DFT results

With r²SCAN, we obtain for the Σ5 (001) twist grain boundary in bcc W a d_min(W-W) of 2.59 angstrom. With r2SCAN+rVV10, we obtain for a slab model of the orthorhombic Pca21 HfO₂ (101) surface (free-standing, 8 cation layers) (polar axis [001], HF-covered surfaces (1 HF/36 Å² each)) (remark: not checked against measurements; sensitive to the arrangement of H) a vacuum-level shift on going from the negatively to the positively polarised face of -2.61 eV and an IP − IP_bare (each from the bulk valence band edge and averaged over both faces) of 1.13 eV.